First-principles data

Q: What does r²SCAN with HSE06 band edges give for Zn vacancy in BaZnP2O7 [P-1] (in the growth that favours it most)?
A: The formation energy for EF in the middle of the band gap is 0.48 eV.

Q: What does r²SCAN+U give for the ilmenite-type MnSnO3 (0001) surface [R-3, rhombohedral] (outermost layer Mn, subsurface 3 O, from the bulk band edges)?
A: The IP is 4.93 eV.

Task: estimate the HSE06 result for the orthorhombic CaTa2O6 (100) surface (outermost layer 2 O, subsurface Ca, from the bulk band edges).
Answer: IP 8.42 eV

Q: What does r²SCAN with HSE06 band edges give for Pm on Ag's site in delafossite AgInO2 [R-3m] (remark: further charges may be stable; 4f levels left out)?
A: The (2+/+) defect level above the top of the valence band is 1.37 eV, the (2+/+) defect level below the bottom of the conduction band is 0.25 eV, the (+/0) defect level above the top of the valence band is 1.56 eV and the (+/0) defect level below the bottom of the conduction band is 0.06 eV.

Task: estimate the r²SCAN on a learned potential's paths result for magnesium vacancy hopping in Mg3BN3 [P6_3/mmc, hexagonal] (ion charge: 2, path: the easiest).
Answer: diffusion energy barrier 1.05 eV

Task: estimate the r²SCAN with HSE06 band edges result for an arsenic vacancy in BaMg5As4 [P-3m1, trigonal] (site 2d at 1/3 2/3 0.39, in the growth that favours it most) (remark: further charges may be stable).
Answer: ΔEf(q = +3) with the Fermi energy at the VBM -0.04 eV, ΔEf(q = +2) with the Fermi energy at the VBM -0.01 eV, ΔEf(q = +1) with the Fermi energy at the VBM 0.31 eV and ΔEf(q = 0) with the Fermi energy at the VBM 1.68 eV

Q: What does r2SCAN give for the (100) surface of Nb2VO6 [P42/mnm] (ending in 3 O over Nb2V)?
A: The average surface stress (fxx + fyy)/2 (positive in tension) is -0.2 N/m.

Q: What does r2SCAN give for the (0001) surface of Sc3AlN2 [P63/mmc] (ending in Al over Sc and, on the other side, ending in Sc over N)?
A: The mean surface excess energy per unit area is 1.84 J/m2 and the half the trace of the mean surface stress tensor (tensile positive) is 1.9 N/m.

Task: estimate the r²SCAN+rVV10 result for LiSrScTe3 [P2_1/m, monoclinic].
Answer: ΔHf -1.54 eV per atom

Q: What does HSE06 give for a random alloy of SnS1.741Te0.259 [P-3m1]?
A: The theoretical Eg^SOC is 1.42 eV.

Q: What does r²SCAN+rVV10 give for the C12H6KN4O2S (010) surface [P2_1/m, monoclinic] (outermost layer O, subsurface KC12N4H6S)?
A: The average surface stress (fxx + fyy)/2 (positive in tension) is -0.1 N/m.

Q: What does HSE06 give for the (0001) surface of Sr2H3I [P-3m1] (ending in half a plane of I over Sr, from the bulk band edges)?
A: The E_vac − E_CBM is 2.25 eV.

Q: What does r²SCAN with HSE06 band edges give for Ga vacancy in ScGa3N4 [Cm] (site 2a at 0.5 0 0.49, in the growth that favours it most) (remark: further charges may be stable)?
A: The ΔEf(q = -3) with the Fermi energy at the VBM is 12.57 eV.

Task: estimate the r²SCAN+rVV10 with HSE06 band edges result for interstitial Bi in La3Cu3Bi4 [I-43d].
Answer: (+/0) defect level above the top of the valence band 0.53 eV and (+/0) defect level below the bottom of the conduction band 0.01 eV

Task: estimate the r²SCAN+rVV10 with HSE06 band edges result for substitutional carbon on the oxygen site in Sn2(SO4)3 [P-1, triclinic] (site 2i at 0.31 0.77 0.03, in the growth that favours it most) (remark: further charges may be stable).
Answer: formation energy for EF in the middle of the band gap 4.59 eV

Q: What does HSE06 give for AsTe [C2, monoclinic]?
A: The theoretical monolayer energy gap is 1.77 eV.